{"compound": "CsNa2As", "space_group": "Pmmn", "system": "substitutional lithium impurity at the sodium site, site fraction 1/16", "method": "SCAN+rVV10", "remark": "doubtful: it includes the strain energy of another functional's geometry", "energy of substitution [eV]": -0.22}
{"compound": "Cd2SSe", "space_group": "Pm", "system": "neutral lithium interstitial, 24-atom supercell, referenced to the pure elements", "method": "HSE06", "remark": "doubtful: it includes the strain energy of another functional's geometry", "defect formation energy [eV]": -0.06}
{"compound": "Ca2Ir4InGe3", "space_group": "C222", "system": "substitutional arsenic impurity at the germanium site (5-fold site), site fraction 1/9", "method": "r²SCAN", "N(E) within ~0.4 eV of EF [states/eV per atom]": 0.373}
{"compound": "W3VS5Se3", "space_group": "Pm", "method": "r2SCAN+rVV10", "N(E) within ~0.4 eV of EF [states/eV per atom]": 0.265}
{"compound": "In6GaAlN8", "space_group": "Cm", "method": "HSE06", "computed maximum gap around the Fermi energy [eV]": 1.269, "computed energy of the lowest unoccupied state relative to the highest occupied state [eV]": 1.269}
{"compound": "Ga3Al2P2As3", "space_group": "C2", "system": "substitutional iron impurity at the gallium site (next to 3 As and 1 P), site fraction 1/9", "method": "r²SCAN", "net μ_spin per cell [μB]": 5, "highest spin moment of any atom [μB]": 3.582}
{"compound": "GeSSe", "space_group": "Pmm2", "system": "atomically thin sheet, layer number N = 1", "method": "HISS", "remark": "doubtful", "IP [eV]": 5.48}
{"compound": "HgZn3S4", "space_group": "Pm", "system": "As substituting for S (site 3 of 4), 1 in 16", "method": "MACE-MPA-0 (machine-learned potential)", "energy of substitution [eV]": 1.73}
{"compound": "Ca4LaSe5", "space_group": "I4/mmm", "system": "neutral Ca vacancy (site 2 of 2), 30-atom cell, from the pure elements", "method": "PET-OMat-S (machine-learned potential)", "defect formation energy [eV]": 2.35}
{"compound": "La2BiTe", "space_group": "R-3m", "method": "PBEsol", "K0 [GPa]": 57}
{"compound": "MgPtPd4(100)", "space_group": "Cmmm", "system": "d_slab = 7.8 Å", "method": "mBEEF", "workfunction [eV]": 4.77}
{"compound": "NbSi4C5", "space_group": "I-4m2", "method": "SCAN+rVV10", "N(E) within ~0.4 eV of EF [states/eV per atom]": 0.287}